According to DFT-r2SCAN, CuGeBiTe [R3m] has a density of states within about 0.2 eV of the Fermi energy of 0.159 states/eV per atom and an average electron speed at the Fermi level of 5.277 10⁵ m/s.